Simulation summary

Crystal, Case, Functional, Remark, Result
Si dangling bond (backed by two O and one Si) with added S near the interface of SiO2 on Si(001) (model 2), 0.9 Å into the amorphous SiO2 from interface 1, r2SCAN, "one site in one model; the defect moves or rebonds away from this site; the site was built around H, so may be tight; a lower structure may be missing; the passivant also bonds to other atoms; not checked against measurements", "binding energy of S relative to a free S atom (positive if bound), charge state +1 before and after binding 0.58 eV"
an O vacancy with added S near the interface of SiO2 on the polar faces of 4H-SiC, "0.7 Å into the amorphous SiO2 from interface 2, the C face, (000-1), of 4H-SiC against SiO2", HISS, one site in one model; the defect moves or rebonds away from this site; not checked against measurements, "binding energy of S relative to a free S atom (positive if bound), charge state -2 before and after binding 2.61 eV"
SiO2 on Si0.75Ge0.25(001) strained to Si, "Si dangling bond (backed by two Si and one Ge, a centre of the Pb family) with added S near the interface, 0.9 Å into the Si0.75Ge0.25 from interface 1", HSE06, "one site in one model; the site was built around H, so may be tight; a lower structure may be missing; the passivant also bonds to other atoms; the defect moves or rebonds away from this site; not checked against measurements", "binding energy of S relative to a free S atom (positive if bound), charge state +1 before and after binding 3.61 eV; binding energy with respect to free atomic sulfur (positive if favorable) for a Fermi level at the Si0.75Ge0.25 valence band edge 3.40 eV"
Si dangling bond (backed by two N and one O) with added S near the interface of SiO2 on Si3N4, 0.7 Å into the amorphous Si3N4 from interface 2, HSE06, "one site in one model; the site was built around H, so may be tight; a lower structure may be missing; not checked against measurements", "binding energy of S relative to a free S atom (positive if bound), charge state 0 before and after binding 3.12 eV; binding energy of S relative to a free S atom (positive if bound), charge state -1 before and after binding 3.68 eV; binding energy of S relative to a free S atom (positive if bound), Fermi level at midgap of amorphous Si3N4 3.53 eV; dissociation energy for release of a free S atom, EF = E_CBM of a-Si3N4 3.68 eV"
an O vacancy with added S near the interface of amorphous HfO2 on amorphous SiO2, 1.2 Å into the amorphous HfO2 from interface 1, HISS, one site in one model; includes a wider rearrangement of the stack; not checked against measurements, "binding energy of S relative to a free S atom (positive if bound), charge state 0 before and after binding 6.05 eV; dissociation energy for release of a free S atom, EF = E_CBM of a-HfO2 6.05 eV"
V_O with added S near the a-HfO2/a-In2O3 interface, 5.4 Å into the amorphous HfO2 from interface 1, HSE06, one site in one model; a nearby site is lower; a lower state of another sort isn't counted; a lower structure may be missing; the defect moves or rebonds away from this site; includes a wider rearrangement of the stack; an unsure charge correction; its depth differs with its charge; not checked against measurements, "binding energy Eb referenced to an isolated S atom, positive for a bound state, for the Fermi level at the valence band maximum of amorphous In2O3 11.89 eV; binding energy of S relative to a free S atom (positive if bound), Fermi level at midgap of amorphous In2O3 7.81 eV; dissociation energy for release of a free S atom, EF = E_CBM of a-In2O3 3.74 eV"
"As dangling bond (backed by one As, one Ga and one In) with added S near the interface of Al2O3 on As-terminated In0.5Ga0.5As(001)", "0.9 Å into the In0.5Ga0.5As from interface 1, the upper As-terminated (001) face of In0.5Ga0.5As against Al2O3", r2SCAN, "one site in one model; a lower electronic state wasn't relaxed; the site was built around H, so may be tight; a lower structure may be missing; the passivant also bonds to other atoms; includes a wider rearrangement of the stack; not checked against measurements", "binding energy of S relative to a free S atom (positive if bound), charge state +1 before and after binding 3.72 eV"
an O vacancy with added S near the interface of amorphous SiO2 on amorphous InGaZnO4, 0.7 Å into the amorphous InGaZnO4 from interface 2, r2SCAN, one site in one model; not checked against measurements, "binding energy of S relative to a free S atom (positive if bound), charge state +1 before and after binding 4.34 eV; binding energy of S relative to a free S atom (positive if bound), charge state 0 before and after binding 4.78 eV"
"Si dangling bond with N_3 back-bonding and an added S, near the Si3N4/GaN interface on the polar faces", "1.0 Å into the amorphous Si3N4 from interface 2, the N face, (000-1), of GaN against Si3N4", r2SCAN, "one site in one model; the site was built around H, so may be tight; a lower structure may be missing; the passivant also bonds to other atoms; not checked against measurements", "binding energy of S relative to a free S atom (positive if bound), charge state -1 before and after binding 4.82 eV; S binding energy relative to the gas-phase atom (positive when bound, electron chemical potential at the GaN CBM) 4.46 eV"